| crystal | space group | case | theory | remark | energy of substitution [eV] |
|---|---|---|---|---|---|
| tetragonal Ag1 Se4 Zr2 | I4₁/amd, No. 141 | Ti-on-Zr substitution, 1 of 8 replaced | r²SCAN | - | 0.55 |
| tetragonal Br5 Cs2 S1 Ta1 | I4mm, No. 107 | I-on-Br substitution (site 2 of 2), 1 of 20 replaced | BLYP | - | 0.64 |
| tetragonal Ca1 Ga3 Rh1 | I4mm, No. 107 | Al-on-Ga substitution (8-fold site), 1 of 15 replaced | r²SCAN+SOC | doubtful: it includes the strain energy of another functional's geometry | -0.17 |
| tetragonal Ga1 In1 P1 Sb1 | P4̄m2, No. 115 | Ge-on-Sb substitution (next to 4 Ga), 1 of 8 replaced | SOGGA | - | 0.34 |
| chalcopyrite CdSiP₂ | - | Au-on-Cd substitution, 1 of 10 replaced | PBEsol+D3(BJ) | doubtful: it includes the strain energy of another functional's geometry | 0.78 |
| fluorite PaO₂ | - | Zr-on-Pa substitution, 1 of 8 replaced | PBEsol | - | 1.05 |
| monoclinic Hf2 P4 Sc1 Y1 | P2/m, No. 10 | Sb-on-P substitution (next to 3 Hf, 1 Sc and 2 Y), 1 of 16 replaced | r²SCAN | - | 2.14 |
| orthorhombic Au3 Pd4 Y1 | Pmma, No. 51 | Cd-on-Pd substitution (site 1 of 2), 1 of 16 replaced | PBEsol | - | 0.07 |
| orthorhombic Al1 In2 Sb3 | Cmc2₁, No. 36 | Mg-on-Al substitution, 1 of 4 replaced | PBEsol | - | -0.66 |
| trigonal Al1 As2 Ga3 N2 | P3m1, No. 156 | Se-on-As substitution (next to 1 Al and 3 Ga), 1 of 8 replaced | PET-OMat-S (machine-learned potential) | - | -0.63 |
| Ag5CuAl4 | Pm | Zn substituting for Ag (site 4 of 5), 1 in 20 | optPBE-vdW | doubtful: it includes the strain energy of another functional's geometry | 0.15 |
| trigonal Pt2 Si1 | P31m, No. 157 | vanadium-on-Pt substitution (4-fold site), 1 of 18 replaced | PBEsol | doubtful: a reported test of magnetic order or of stability may not show what is said of it | 1.14 |
| monoclinic Al1 In2 O6 Sc1 | C2/m, No. 12 | As-on-O substitution (3-fold site), 1 of 24 replaced | MACE-MPA-0 (machine-learned potential) | - | 6.01 |
| trigonal Al1 Co2 Si2 | P3̄m1, No. 164 | Zn-on-Co substitution, 1 of 12 replaced | r²SCAN+rVV10 | - | 1.80 |
| beta-Nb₂C | P3̄1m, No. 162 | Rh-on-Nb substitution, 1 of 18 replaced | r²SCAN+SOC | - | 1.10 |
| beta-MoSi₂ | P6₂22, No. 180 | Ir-on-Si substitution, 1 of 18 replaced | r²SCAN | - | 1.45 |
| Sc5AlN6 | P-3m1 | Hf substituting for Sc (site 3 of 3), 1 in 20 | PBEsol | doubtful | -0.62 |
| tetragonal As1 P1 Sc2 | P4/mmm, No. 123 | Se-on-As substitution, 1 of 8 replaced | r²SCAN | - | -1.11 |
| tetragonal Fe1 Mn1 Si2 | P4/mmm, No. 123 | Zn-on-Fe substitution, 1 of 8 replaced | PBEsol | - | 2.43 |
| triclinic Mg1 Pb2 S4 Sn1 | P1̄, No. 2 | Bi-on-Mg substitution, 1 of 4 replaced | HSE06 | doubtful | 3.10 |
| zinc blende BeS | - | C-on-Be substitution, 1 of 27 replaced | optPBE-vdW | - | 7.02 |
| tetragonal Al1 Mo1 W2 | P4₂/mmc, No. 131 | Cd-on-Al substitution, 1 of 8 replaced | r²SCAN+SOC | doubtful: it includes the strain energy of another functional's geometry | 2.43 |
| β-Li₃TaO₄ | - | Ge-on-Ta substitution, 1 of 4 replaced | optB88-vdW | doubtful: it includes the strain energy of another functional's geometry | 7.12 |
| tetragonal As2 Mg1 Pd7 Te2 | I4/mmm, No. 139 | Cl-on-Te substitution, 1 of 4 replaced | N12 | doubtful: it includes the strain energy of another functional's geometry | 0.56 |